Computed values

Crystal, Space group, Method, Remark, Result
MgH2SO4F2, P2_1/m, r2SCAN+rVV10, -, atomic volume 11.3 Å3/atom
LaRh, Pm-3m, DFT-r2SCAN, -, atomic volume 22.9 Å3/atom
KReCl6, C2/c, DFT-r2SCAN, -, net spin moment 0.25 Bohr magnetons per atom
ScRh3B, Pm, DFT-r2SCAN, the magnetic order is undecided, maximum local magnetic moment 0.19 μB; μ0M 0.03 T; abs((N_↑ − N_↓)/(N_↑ + N_↓)) at EF 4 %
LiSiB, P6_3mc, DFT-HSE06, -, calculated Eg 1.30 eV
EuTiNb2N4, P-3m1, DFT-HSE06, -, maximum local magnetic moment 6.69 μB; μ0M 0.92 T; FM stabilisation energy against the most favourable competing order 19 meV per magnetic atom
SmMgTl, P-62m, DFT-PBE, -, calculated density 7.83 g/cm3; formation energy with respect to competing phases -101 meV per atom; total DOS at the Fermi energy 0.14 per eV per atom
CsAuTe, Pmma, HSE06 with spin-orbit coupling, -, difference between the direct and fundamental band gaps (HSE06+SOC) 0.00 eV; HSE06 band gap reduction due to spin-orbit coupling 0.13 eV
Ir2PdB3, P6_3/mmc, DFT-r2SCAN, -, E_form -0.10 eV/atom
PaCuAs2, P4/nmm, DFT-r2SCAN, -, calculated density 9.80 g/cm3; atomisation energy per atom 4.71 eV/atom; total DOS at the Fermi energy 0.709 per eV per atom
τ-Hf3Ni20B6, -, DFT-r2SCAN, -, atomic volume 10.2 Å3/atom
Ta3Ni20B6, Fm-3m, DFT-r2SCAN, -, E_form -0.38 eV/atom
Li2MgGeO4, P2/c, DFT-r2SCAN, -, calculated density 4.15 g/cm3; formation energy with respect to competing phases 30 meV per atom; atomisation energy per atom 4.84 eV/atom
CuCo2F9, C2, r2SCAN+U, -, maximum local magnetic moment 3.04 μB; μ0M 0.00 T
MgInAlTe4, I-4, HSEsol, -, calculated smallest direct gap 1.80 eV; calculated density 4.89 g/cm3
PaNSe, R-3m, r2SCAN+rVV10, -, net spin moment 0.00 Bohr magnetons per atom